First-principles data

Formula & Case & Theory & Remark & Mean Bader charge of NH3 bound to no cations (at the surface) [e] & Mean bond length of NH3 bound to 1 cation (at the surface) [Å] & Mean Bader charge of NH3 bound to 1 cation (at the surface) [e] & Mean bond length of O bound to 3 cations (at the surface) [Å] & Mean Bader charge of O bound to 3 cations (at the surface) [e] \\
\hline
a free-standing (100) film of 6 cation layers cut from θ (C2/m) Al2O3 & indexed on a 11.8 × 2.9 × 5.6 Å cell, 2×1 cell, with 2 NH3 taken up on each face per 33 Å² cell & r2SCAN+rVV10 & not checked against measurements & -0.01 & 2.07 & 0.01 & 1.88 & -1.66 \\